{"compound": "6H-CSi", "space_group": "P63mc", "system": "B_C defect", "method": "r2SCAN+rVV10, against HSE06's band edges", "position of the defect's donor level below E_CBM [eV]": 2.55, "acceptor ionization energy [eV]": 1.06, "energy separation between the deepest defect level and the nearest band edge [eV]": 1.06}
{"compound": "F20Nb3Sc3", "space_group": "P1", "method": "r²SCAN", "maximum magnetic moment on an individual atom [μ_B]": 0.97, "Js [T]": 0.00, "magnetic energy difference ΔE = E_other − EFM (lowest-energy other order) [meV per magnetic atom]": -1.2}
{"compound": "Ba2O6SbSm", "space_group": "Fm-3m", "method": "r²SCAN", "shear modulus μ [GPa]": 77, "tensile modulus [GPa]": 196}
{"compound": "Sr4ZrIr2O9", "space_group": "P321", "method": "r²SCAN", "ρ_calc [g/cc]": 7.19, "E_compound − E_competing phases [meV/atom]": 52, "cohesive energy (E_coh) [eV per atom]": 5.79}
{"compound": "WCrAs4", "space_group": "C2/m", "method": "r²SCAN", "maximum magnetic moment on an individual atom [μ_B]": 2.40, "Js [T]": 0.00, "unsigned degree of spin polarisation at EF [%]": 0.00, "magnetic energy difference ΔE = E_other − EFM (lowest-energy other order) [meV per magnetic atom]": -33}
{"compound": "C2KPr3Te3", "space_group": "C2221", "method": "r2SCAN+rVV10", "incompressibility [GPa]": 30}
{"compound": "TiW7", "space_group": "P4/mmm", "system": "(001) surface", "method": "r²SCAN", "surface formation energy [J/m²]": 4.02}
{"compound": "RaGe4O9", "space_group": "Pna21", "method": "r²SCAN", "ρ_calc [g/cc]": 5.53, "E_compound − E_competing phases [meV/atom]": 14, "cohesive energy (E_coh) [eV per atom]": 5.11}
{"compound": "Al2As2Co4Na", "space_group": "P4/mmm", "method": "r²SCAN", "remark": "the magnetic order is undecided", "maximum magnetic moment on an individual atom [μ_B]": 0.31, "Js [T]": 0.00, "unsigned degree of spin polarisation at EF [%]": 0.00, "magnetic energy difference ΔE = E_other − EFM (lowest-energy other order) [meV per magnetic atom]": 0.0}
{"compound": "CsGaSb4", "space_group": "Pnma", "method": "r²SCAN", "mean atomic volume [Å³ per atom]": 36.4}
{"compound": "Be2InN4Ta", "space_group": "I-42m", "system": "(110) surface", "method": "r2SCAN+rVV10", "remark": "may be polar", "surface formation energy [J/m²]": 2.27}
{"compound": "Au3CaCuSi4Y3", "space_group": "C2/m", "method": "r²SCAN", "total magnetic moment per atom [μB/atom]": 0.00}
{"compound": "Sc3TiAs4", "space_group": "P63/mmc", "method": "r²SCAN", "total magnetic moment per atom [μB/atom]": 0.00}
{"compound": "SiTc2V2", "space_group": "I4/mmm", "method": "r²SCAN", "ρ_calc [g/cc]": 8.20, "E_compound − E_competing phases [meV/atom]": 113, "cohesive energy (E_coh) [eV per atom]": 5.80, "DOS at EF [per eV per atom]": 0.36}
{"compound": "K2Hf(PO4)2", "space_group": "P-3", "method": "r2SCAN+rVV10", "mean atomic volume [Å³ per atom]": 15.6}
{"compound": "InSr5", "space_group": "Cmcm", "method": "r²SCAN", "total magnetic moment per atom [μB/atom]": 0.17}